- F-terminated β-Ga₂O₃(010) (11.6 F/nm²), reaction Ga* + F* + SiI4(g) → GaI* + SiFI3(g) at a top Ga atom (originally bonded to 3 F and 2 O), surface area of 1.37 nm² per cell: ωB97M-V//r2SCAN+rVV10 (remark: not checked against measurements; the surface is metastable, as it has a lower form) reaction energy of the ligand's uptake -1.29 eV
- unmodified (1̄11) face of monoclinic-phase HfO₂, reaction Hf(CH3COO)2* + CH3COOH(g) → Hf(CH3COO)3* + H* (on O) at a top Hf atom (originally bonded to 6 O), surface area of 1.31 nm² per cell: ωB97M-V//r2SCAN+rVV10 (remark: not checked against measurements; a state may be metastable) reaction energy of the ligand's uptake -2.12 eV
- α-AlF₃(011̄2) with a single AlF₃ ad-unit, reaction Al(C2H5)* + F* + Zn(C2H5)2(g) → Al(C2H5)2* + ZnF(C2H5)(g) at the added Al atom (originally bonded to 5 F), surface area of 1.92 nm² per cell: r2SCAN+rVV10 (remark: not checked against measurements; a state may be metastable) reaction energy of the ligand's uptake 1.14 eV
- amorphous Al₂O₃ surface with an F coverage of 7.2 nm⁻², reaction Al* + F* + H(Me2amd)(g) → Al(Me2amd)* + HF(g) (Me2amd = N,N'-dimethylacetamidinate) at a top Al atom (originally bonded to 2 O and 2 F), surface area of 1.11 nm² per cell: rev-vdW-DF2//r2SCAN+rVV10 (remark: not checked against measurements; one patch of a glass that a learned potential made; the surface is metastable, as it has a lower form) reaction energy of the ligand's uptake -0.28 eV
- clean surface of amorphous HfO₂, reaction Hf(CF3COO)* + CF3COOH(g) → Hf(CF3COO)2* + H* (on O) at a top Hf atom (originally bonded to 5 O), surface area of 1.19 nm² per cell: r2SCAN+rVV10 (remark: not checked against measurements; a state may be metastable; one patch of a glass that a learned potential made) reaction energy of the ligand's uptake -2.36 eV
- GaF₃(011̄2), fivefold site, reaction Ga(CH3)* + F* + Al(CH3)3(g) → Ga(CH3)2* + AlF(CH3)2(g) at a top Ga atom (originally bonded to 5 F), surface area of 2.01 nm² per cell: rev-vdW-DF2//r2SCAN+rVV10 (remark: not checked against measurements; a state may be metastable) reaction energy of the ligand's uptake -0.57 eV
- LiF(100), reaction Li* + F* + HBr(g) → LiBr* + HF(g) at a top Li atom (originally bonded to 5 F), surface area of 1.18 nm² per cell: ωB97M-V//r2SCAN+rVV10 (remark: not checked against measurements) reaction energy of the ligand's uptake 0.28 eV
- HfF₄ (amorphous), reaction HfI2* + F* + HI(g) → HfI3* + HF(g) at a top Hf atom (originally bonded to 6 F), surface area of 1.39 nm² per cell: r2SCAN+rVV10 (remark: not checked against measurements; a state may be metastable; one site of one small amorphous model) reaction energy of the ligand's uptake 0.64 eV
- HfF4(100), reaction HfCl2* + F* + SiCl4(g) → HfCl3* + SiFCl3(g) at a top Hf atom (originally bonded to 6 F), 1.52 nm² cell: HSE06-D3(BJ)//r2SCAN+rVV10 (remark: not checked against measurements; a state may be metastable) reaction energy of the ligand's uptake 0.06 eV
- amorphous SiO2 with 4.1 F per nm², reaction Si* + F* + H2(g) → SiH* + HF(g) at a top Si atom (originally bonded to 3 O and 1 F), 1.45 nm² cell: rev-vdW-DF2//r2SCAN+rVV10 (remark: not checked against measurements; one patch of a glass that a learned potential made) reaction energy of the ligand's uptake 1.31 eV
- MgCl₂(101̄4), reaction Mg* + Cl* + H2(g) → MgH* + HCl(g) at a top Mg atom (originally bonded to 5 Cl), surface area of 1.56 nm² per cell: rev-vdW-DF2//r2SCAN+rVV10 (remark: not checked against measurements) reaction energy of the ligand's uptake 2.12 eV
- (101̄4) NiCl₂ with one additional NiCl₂ unit, reaction Ni* + CO(g) → Ni(CO)* at the added Ni atom (originally bonded to 4 Cl), surface area of 1.44 nm² per cell: r2SCAN+rVV10 (remark: not checked against measurements; another spin state is close in energy) reaction energy of the ligand's uptake -1.18 eV
- LaF₃(0001), reaction LaI2* + F* + SiI4(g) → LaI3* + SiFI3(g) at a top La atom (originally bonded to 9 F), surface area of 1.33 nm² per cell: HSE06-D3(BJ)//r2SCAN+rVV10 (remark: not checked against measurements) reaction energy of the ligand's uptake -0.75 eV
- ScF3(100) at its fivefold site, reaction ScI2* + F* + HI(g) → ScI3* + HF(g) at a top Sc atom (originally bonded to 5 F), 1.62 nm² cell: HSE06-D3(BJ)//r2SCAN+rVV10 (remark: not checked against measurements; a state may be metastable) reaction energy of the ligand's uptake 1.10 eV
- AlOF (amorphous), reaction Al(CH3)* + F* + CH4(g) → Al(CH3)2* + HF(g) at a top Al atom (originally bonded to 4 F and 2 O), rebuilt surface, 1.39 nm² simulation cell: r2SCAN+rVV10 (remark: not checked against measurements; a state may be metastable; one site of one small amorphous model) reaction energy of the ligand's uptake 3.00 eV
- (1̄11)-oriented β-ZrF₄ surface, reaction ZrCl* + F* + SiCl4(g) → ZrCl2* + SiFCl3(g) at a top Zr atom (originally bonded to 6 F), surface area of 1.80 nm² per cell: RPBE//r2SCAN+rVV10 (remark: not checked against measurements) reaction energy of the ligand's uptake 0.27 eV